Simulation summary

r²SCAN+rVV10 run on ordered BiBr2.5Cl0.5 (012) surface [Pm] finished: surface energy per unit area = 0.19 J m⁻²
HSE06 run on Tl4BaSe7 [P4212] finished: theoretical VBM–CBM gap = 1.20 eV
r²SCAN, from the Fermi surface run on KTi6Bi2 [P4/mmm] finished: mean intraband plasma frequency = 2.03 eV
r2SCAN run on Zr2O3 [P-4m2] finished: density ρ = 6.79 g/cc, signed distance to the hull of all other phases (positive above) = 24 meV/atom, atomization energy per atom = 7.35 eV per atom, D(E_F) = 0.13 per eV per atom
r²SCAN+D4 run on AlBr [Cmcm] finished: G = 11 GPa, Young's modulus (Y) = 27 GPa
r2SCAN run on Mg6Sn2Sb [P-3m1] finished: net magnetization = 0.00 μB per atom
r2SCAN run on MgHgCd2S4 (102) surface [I-42m] finished: valence band maximum below the vacuum level = 6.27 eV
HSE06 run on Cs2I4O11 [P1] finished: theoretical minimum direct band gap = 4.41 eV, density ρ = 4.67 g/cc
r2SCAN run on ZrGe2O6 [P-31m] finished: theoretical VBM–CBM gap = 4.15 eV
r2SCAN run on CsCu3S3 (111) surface [Pm-3n] finished: surface energy per unit area = 0.37 J m⁻²
r²SCAN+rVV10 run on Mg2PdAgSnSb [Pmm2] finished: B_0 = 77 GPa
r2SCAN run on Li3MgHf12N16 [C2/m], (110) surface finished: surface energy per unit area = 1.77 J m⁻²